SrTiO3 crystallized in a perovskite lattice, (110) film at +3% biaxial strain, space group Cc, pseudocubic axes a ≤ b; LDA (remark: not checked against measurements; omits the quantum motion that keeps real SrTiO3 non-polar); polar displacement parallel to a averaged over titanium sites: 0.064 Å; average Ti polar off-centering along b: 0.064 Å; average polar displacement of Ti along c: 0.117 Å
anatase polymorph of TiO2 doped substitutionally with 1 Be (for Ti) and interstitially with 2 H per 8 formula units, lowest arrangement found, stress-free, space group P1, the ideal anatase cell's axes a ≤ b; PBEsol (remark: not checked against measurements; includes local shifts around the defects); polar displacement parallel to a averaged over titanium sites: 0.053 Å; average Ti polar off-centering along b: 0.004 Å; average polar displacement of Ti along c: 0.055 Å; polarization P from ionic displacements and formal charges: 13.5 μC/cm²
Ba-substituted perovskite SrTiO3 (3 Ba on Sr sites per 4 formula units), lowest arrangement found, (110) film at -2% biaxial strain, space group Pmm2, pseudocubic axes a ≤ b; LDA (remark: not checked against measurements; for one orientation of the dopants; omits the quantum motion that keeps real SrTiO3 non-polar; includes local shifts around the defects); polar displacement parallel to a averaged over titanium sites: 0.071 Å; average Ti polar off-centering along b: 0.071 Å; average polar displacement of Ti along c: 0.000 Å
(101)-oriented TiO2/SiO2 superlattice in the rutile structure, 1 and 3 cation planes in turn, stress-free, space group P21, the ideal rutile cell's axes; PBEsol (remark: not checked against measurements; functionals disagree on how polar it is; undoped rutile TiO2 comes out much too soft); polar displacement parallel to a averaged over titanium sites: 0.000 Å; average Ti polar off-centering along b: 0.113 Å; average polar displacement of Ti along c: 0.000 Å
rutile phase of TiO2, (101) film strained 25% of the way to the lattice of WO2, space group P1, the ideal rutile cell's axes; r2SCAN+rVV10 (remark: not checked against measurements; its symmetry isn't settled; undoped rutile TiO2 comes out much too soft); polar displacement parallel to a averaged over titanium sites: 0.000 Å; average Ti polar off-centering along b: 0.000 Å; average polar displacement of Ti along c: 0.000 Å; polarization P from ionic displacements and formal charges: 0.1 μC/cm²
perovskite superlattice with SrTiO3 and LaAlO3 layered parallel to the (001) plane, 2 and 2 cation planes in turn, stress-free, space group P4bm, pseudocubic axes a ≤ b; LDA (remark: not checked against measurements; omits the quantum motion that keeps real SrTiO3 non-polar); polar displacement parallel to a averaged over titanium sites: 0.000 Å; average Ti polar off-centering along b: 0.000 Å; average polar displacement of Ti along c: 0.080 Å; polarization P from ionic displacements and formal charges: 3.8 μC/cm²
Ca-substituted perovskite BaTiO3 (4 Ca on Ba sites per 8 formula units), one quasi-random cell, stress-free, space group Pmm2, pseudocubic axes a ≤ b ≤ c; r2SCAN+rVV10 (remark: not checked against measurements; the perovskite cell's tilts and polarity may come from its cation order; includes local shifts around the defects); polar displacement parallel to a averaged over titanium sites: 0.000 Å; average Ti polar off-centering along b: 0.000 Å; average polar displacement of Ti along c: 0.225 Å
anatase-phase TiO2 with 2 In substituted for Ti and 1 O atom removed in a cell of 8 formula units, lowest arrangement found, stress-free, space group P1, the ideal anatase cell's axes a ≤ b; PBEsol (remark: not checked against measurements; the anatase cell is probably only metastable; the anatase cell is partly reconstructed; an anion lies between two sites, so this means little; includes local shifts around the defects); polar displacement parallel to a averaged over titanium sites: 0.038 Å; average Ti polar off-centering along b: 0.008 Å; average polar displacement of Ti along c: 0.047 Å; polarization P from ionic displacements and formal charges: 6.4 μC/cm²